First-principles data

[r2SCAN+D3(BJ)-ATM] InAlTe₃ (010) [Cc], 12.9-Å-thick slab: ionization potential = 5.20 eV
[HISS] AcBr₂I (100) [Cmcm], 9.6-Å-thick slab: ionization potential = 6.90 eV
[hybrid DFT (HSE06)] NaIrS₂ (101̄0) [P3̄m1], 15.7-Å-thick slab: ionization potential = 5.11 eV
[DFT (r2SCAN)] NaAcTe2 [R-3m], (11-20) surface, 7.1 Å film: ionization potential = 4.20 eV